Calculated properties

According to r2SCAN, TbTa₂SbO₈ (C2) has a density ρ of 8.45 g cm⁻³.
According to r2SCAN, lutetium monosilicide (Cmcm) has an E_f of -0.85 eV/atom.
At the r²SCAN+rVV10 level, NaNbB₂O₆ (Cc) shows a lowest optical phonon frequency of 77 cm-1, a frequency of the highest optical mode at the Γ point (LO–TO splitting included) of 1487 cm-1, a total width Δω of the hyperbolic spectral ranges of 756 cm-1 and a lowest polar phonon frequency of 99 cm-1.
According to r²SCAN+rVV10, ScZrTc (P4/nmm) has a density ρ of 6.54 g cm⁻³, a formation energy ΔEcp relative to the most competing phases of 8 meV/atom, an atomisation energy per atom of 5.87 eV/atom and an electronic DOS g(EF) of 0.57 per eV per atom.